| formula | space group | system | method | remark | result |
|---|---|---|---|---|---|
| Si(OEt)4 adsorbed on Ir(111), with a quarter layer of O in fcc hollows (2×2) | - | associative (non-dissociative) adsorption at 0.98 nm⁻² | vdW-DF2 | not checked against measurements; at best metastable, as a reacted form is lower in r2SCAN+rVV10 | adsorption energy, negative when adsorption is favourable -0.99 eV |
| single Ni atom on free-standing monolayer 1H-MoS2 with a single Mo vacancy | - | - | r2SCAN+rVV10 | not checked against measurements; leaving the opening costs more | out-of-plane migration barrier through the layer from the landing site 0.14 eV |
| the gas-phase ion-pair formation e⁻ + GeH2(tBu) → GeH(tBu)⁺ + H⁻ + e⁻ | - | - | B2GP-PLYP-D3(BJ)//ωB97X-D3(BJ) | not checked against measurements | minimum energy thermochemically required for the reaction at 0 K 9.60 eV |
| aqueous cleavage of the B-O bond of [B(OH)F2-OSiH3]⁻ (a cluster model of borosilicate glass) by H3PO4 | - | reactants plus 3 explicit H2O, etchant conc. 1 M, dissociative mechanism | ωB97M-V/SMD//B3LYP-D4 | this method missed its lab check | Gibbs free energy of the reactant complex relative to the separated reactants at 25 °C 6.4 kJ/mol; Gibbs energy of the first transition state relative to the separated reactants (B-O breaks and H transfer, 25 °C) 58.4 kJ/mol; free-energy change at 25 °C from the separated reactants to the intermediate with the bond broken and the site left vacant 54.4 kJ/mol; G_rel of the product complex (25 °C, reference: infinitely separated reactants) 6.7 kJ/mol |
| low-density amorphous structure of InGaZnO4 at 5.24 grams per cubic centimetre | - | O atom (bonded to 1 In and 2 Ga; 2.92 Å from the defect) at an O vacancy holding one H (charge -1; as H on metal; the missing O was bonded to 2 Ga and 1 Zn; nearest metals Ga at 1.4 Å, Ga at 1.4 Å, Zn at 1.9 Å, Ga at 3.8 Å and In at 3.8 Å) | r²SCAN | such values missed their lab check; a learned potential made the glass; metals trap two of the electrons, and in HSE06 such forms are almost never as stable as charge +1 | ¹⁷O QCC (C_Q) 5.85 MHz; quadrupolar asymmetry parameter ηQ 0.57 |
| layered hexagonal (held flat) AlN with Ca on 16.7% of the cation sites and Ta on 8.33% of the cation sites | - | stress-free, one quasi-random Al36Ca8Ta4N48 cell | r2SCAN+rVV10 | - | ECN of N 4.2; mean bond length around N 1.993 Å |
| an O vacancy near the interface of amorphous SiO2 on amorphous InGaZnO4 | - | 3.3 Å into the amorphous InGaZnO4 from interface 1, at a site bonded to 1 Ga + 1 In + 2 Zn | TASK | one site in one model; a metastable level in HSE06; the glass itself may hold the carrier; includes a wider rearrangement of the stack; the same calculation in HSE06 missed its lab check | Et − Ev (+1/0), a-InGaZnO4 1.76 eV |
| HfO2/SiO2 on Si(001) (model 2) | - | model's 43 O atoms bonded to three Hf in the amorphous HfO2 in a stack | PBEsol on HSE06 geometries | atoms' shifts narrowly missed their lab check; one small model of the interface; includes this model's interface dipole | avg. initial-state O 1s CLS w.r.t. the average BE within a-SiO2 on the upper channel face -0.47 eV; minimum initial-state O 1s core-level shift relative to the mean binding energy inside the amorphous SiO2 on the top surface of the channel -1.00 eV; maximum initial-state O 1s core-level shift relative to the mean line inside the amorphous SiO2 on the upper face of the channel 0.08 eV |
| gas-phase ion-pair formation e⁻ + Ni(dmamp)2 → Ni(dmamp)⁻ + dmamp⁺ (rearranged) + e⁻ | - | dmamp: 1-dimethylamino-2-methyl-2-propoxo | r2SCAN-D4//ωB97X-D3(BJ) | not checked against measurements; a ground state's spin is unsure | minimum energy thermochemically required for the reaction at 0 K 9.06 eV |
| intralayer interstitial N in free-standing monolayer WS2 (2H phase) | - | - | rev-vdW-DF2 | - | stable charge state at midgap Fermi level 0.00 e |
| bare GaAs(001)-c(4×4) (β structure) | - | reaction Si2H6(g) → SiH3* + SiH3* (dissociative adsorption) at the two atoms of one dimer (bare As and bare As), dimer in the middle position of its block, in-plane cell area 1.28 nm² | r2SCAN+rVV10 | this method missed its lab check on barriers; other bonds change too | Ea,rev 0.93 eV |
| O-site N dopant in amorphous InGaZnO (In/Ga/Zn = 1/2/1) | - | defect charge state 0, first coordination shell of N: 2 Ga at 1.88 and 1.90 Å, 1 In at 2.10 Å | r²SCAN | a learned potential made the glass | net Bader charge of that nitrogen atom -1.16 e |
| the gas-phase dissociative electron attachment e⁻ + VMe → V⁻ + CH3 | - | - | ωB97M-V//ωB97X-D3(BJ) | not checked against measurements | minimum energy thermochemically required for the reaction at 0 K 1.77 eV |
| the first transition state in the aqueous cleavage of the Si-F bond of Si(OH)3-F by OH⁻ | - | 3 further explicit waters, etchant at 1 mol/L, associative path; at this point: Si-O forms and 2 H transfers | ωB97M-V/SMD//B3LYP-D4 | - | Wiberg bond index of the Si–F bond to the leaving group 0.53; intrinsic atomic orbital (IAO) charge on the Si center 1.93 e; IAO atomic charge on the departing F atom -0.65 e; Wiberg index of the developing Si···O bond 0.28 |
| two-atom system of uncharged Zn and Ag in free space | - | lowest-lying state found, unrestricted orbitals | scalar-relativistic Hartree-Fock | unlike r2SCAN's | excess of α over β electrons at an interatomic distance of 0.45 Å 3; excess of α over β electrons at an interatomic distance of 0.8 Å 3; excess of α over β electrons at an interatomic distance of 1.1 Å 3 |
| clean (100) surface of TiN | - | Cl atom (bonded to Ti of the surface) of the adsorbed product of the step MoCl5 → MoCl4* + Cl*, surface coverage 0.86 nm⁻² | RPBE ΔSCF on r2SCAN+rVV10 geometries | its lab check passed, but had no case like this; the product may have lower forms | Cl 2p3/2 binding energy (referenced to the Fermi level, calibrated to one measured line) 197.84 eV |
| isolated neutral Zr–Zr diatomic system | - | lowest-lying state found, unrestricted orbitals | scalar-relativistic r2SCAN | the basis may hold a barely bound electron too tightly; spin-contaminated, so the true ground state's may differ | excess of α over β electrons at an interatomic distance of 0.35 Å 0.00 |
| CH3C(O)2CHC(CH2)O on Mo(111) | - | - | rev-vdW-DF2 | - | net atoms-in-molecules (AIM) charge of the adsorbate -2.17 e; adsorption-induced work function shift Δφ for a surface area of 1.2 nm² per adsorbate -0.14 eV; maximum harmonic vibrational wavenumber of the adsorbate 3077 1/cm |
| GeCl4 adsorbed on the clean Si-Co-Si-terminated CoSi2(111) surface | - | associative (non-dissociative) adsorption at 0.91 nm⁻² | r2SCAN+rVV10 | not checked against measurements; at best metastable, as a reacted form is lower in r2SCAN+rVV10 | adsorption energy, negative when adsorption is favourable -0.43 eV |
| CoSi | P213 | off-center B on Co's site | r²SCAN | - | ΔV_rel, 216-site supercell 2.3 Å3; nearest defect atom–Co distance 1.98 Å; B defect-atom offset from the site center, Δr 0.91 Å; QTAIM charge of the B defect atom -0.83 e |
| CH3NC(CH3)NCH* dissociation to CH3NC(CH3)NC* + H* at the (10-15) surface of ruthenium | - | - | RPBE//rev-vdW-DF2 | not checked against measurements | reaction energy E_rxn, non-interacting separate adsorbates -0.65 eV |
| MFM capacitor of tetragonal (P4mm) BaTiO3 (001) with its Ni-terminated NiAl(001) top and bottom electrodes shorted | - | 16 cation planes thick, ending in TiO2 below and BaO above, CsCl-type NiAl strained to fit the film, abrupt single-domain model, polarized toward the top interface, reached by spontaneous reversal from the opposite polarity, planes counted from the interface that the polarization points away from | r2SCAN+rVV10 | not checked against measurements | mean net Bader charge on the cations of cation layer 7 2.29 e; mean net Bader charge on the cations of cation layer 8 1.56 e; mean net Bader charge on the cations of cation layer 9 2.29 e; mean net Bader charge on the cations of cation layer 10 1.56 e; mean net Bader charge on the cations of cation layer 11 2.29 e; mean net Bader charge on the cations of cation layer 12 1.56 e |
| clean m-HfO2(-111) | - | surface Hf atom (bonded to 6 O, and to F of the adsorbate; 1.4 Å below the adsorbate-free surface's top heavy atom; one of 2 alike) beside reacted WF6 (split into F5W (on Hf and O) and F (on Hf)), surface coverage 0.76 nm⁻² | r2SCAN ΔSCF on r2SCAN+rVV10 geometries | its lab check passed, but had no case like this; other products may be lower; less sure for a transition metal in a compound | Hf 4f7/2 CLS relative to the substrate component 0.14 eV; initial-state part of BE(Hf 4f7/2) − BE(substrate Hf 4f7/2) 0.03 eV; final-state term of ΔEB(Hf 4f7/2) relative to the substrate peak 0.11 eV |
| isolated Ru atom on Cu(100) precovered with 1/4 monolayer of N | - | - | transition-state theory on r2SCAN+rVV10 | not checked against measurements; the added element's arrangement is assumed; the prefactor is assumed, and may be tenfold off | surface-diffusion hop rate per path, lowest-barrier direction, 25 °C 0.0046 s⁻¹; surface-diffusion hop rate per path, lowest-barrier direction, 100 °C 6.4 s⁻¹; surface-diffusion hop rate per path, lowest-barrier direction, 250 °C 26000 s⁻¹; surface-diffusion hop rate per path, lowest-barrier direction, 400 °C 2.8e+06 s⁻¹ |
| CH3NH2* dissociation to CH2NH2* + H* at the (111) surface of rhodium | - | - | rev-vdW-DF2 | - | length of the breaking C-H bond in the transition state 1.48 Å; imaginary frequency of the transition state (magnitude, rigid slab) 938 1/cm; net adsorbate charge at the transition state from Bader analysis 0.14 e; zero-point vibrational energy correction to the forward reaction barrier -0.17 eV |
| a-InGaZnO (In:Ga:Zn = 2:1:1) | - | O atom (bonded to 3 In and 1 Zn; 3.22 Å from the defect) at an O vacancy (charge 0; the missing O was bonded to 1 In and 2 Ga; nearest metals Ga at 1.6 Å, Ga at 1.6 Å, In at 2.1 Å, Zn at 3.2 Å and In at 3.2 Å) | r²SCAN | such values missed their lab check; a learned potential made the glass | ¹⁷O QCC (C_Q) 2.58 MHz; quadrupolar asymmetry parameter ηQ 0.87 |
| amorphous Al2O3 film between (110)-oriented molybdenum electrodes | - | O atom (bonded to 3 Al at 1.75 to 1.85 Å; 3.2 Å into the amorphous Al2O3 from the electrode's outer plane) in a stack | LAK ΔSCF on r2SCAN geometries | atoms' shifts narrowly missed their lab check; one small model of the interface; the stack has a lower, rebuilt form; the shift's zero is unsure by a few tenths of an eV | O 1s XPS chemical shift referenced to the average binding energy of amorphous Al2O3 sites 3 to 5.5 Å from the metal -0.20 eV |
| the aqueous cleavage of the Si-N bond of SiF-NH at a corner of the cage Si4(NH)6, whose other corners bear H (a cluster model of silicon nitride) by H3PO4 | - | 3 further explicit waters, etchant at 1 mol/L, associative path | LC-ωPBE-D3(BJ)/SMD//B3LYP-D4 | this method missed its lab check; in ωB97M-V/SMD it lies below a neighboring minimum, so is no barrier from that side | ΔG of TS2 vs. separated reactants (Si–N cleavage, 25 °C) -31.1 kJ/mol |
| peroxo defect of charge +2 arising from hole self-trapping in noncrystalline In-Zn oxide (In:Zn molar ratio 2:1) | - | on atoms within a few Å of an O site at the top of the valence band, originally bonded to Zn at 1.91 Å, Zn at 2.13 Å, In at 2.14 Å, In at 2.18 Å | HISS | a learned potential made the glass; not checked against measurements, and a related check on crystals missed; a single hole may be bound too weakly; one site in one model; includes a lasting rearrangement of the glass | trap depth Ec − Et (+2/+1) 0.82 eV; trap level Et − Ev (+2/+1) 1.97 eV |
| amorphous Ga-Zn oxide (Ga:Zn = 1:5) | - | Zn atom (neighbours O at 1.96, 1.97, 1.99 and 2.03 Å; nearest metal Zn at 2.63 Å; 2.59 Å from the defect) at interstitial H (charge +1; as a hydroxyl; nearest metals Zn at 2.4 Å, Zn at 2.6 Å, Zn at 2.6 Å, Zn at 2.6 Å and Zn at 2.7 Å) | LAK ΔSCF on r2SCAN geometries | not checked against measurements; a learned potential made the glass; without the cell's charged background, about 0.2 eV higher per unit of positive charge | Zn 2p core-level shift (CLS) from the mean Zn binding energy in the pristine film -0.03 eV |
| rutile-structured TiO2 with Ti-site co-substitution of 1 Ba and 2 Ta per 16-f.u. supercell | - | lowest-energy configuration found, zero stress, space group P1 | r2SCAN+rVV10 | not checked against measurements; the rutile cell is partly reconstructed; the rutile cell can't hold a distortion that may lower it | ECoN(Ta) 5.8; largest deviation of Ta from its ideal lattice site 0.16 Å; mean bond distance around Ba 2.438 Å; d_min of Ba bonds 2.372 Å; ECoN(Ba) 6.2; largest deviation of Ba from its ideal lattice site 0.31 Å |
| the reaction CHCCHC* → CHCCC* + H* on Al-terminated θ-CuAl2(001) | - | - | harmonic transition-state theory on RPBE//rev-vdW-DF2 | - | lg(k_rev/s⁻¹) at 300 °C, site-normalised, unit coverages 4.5 |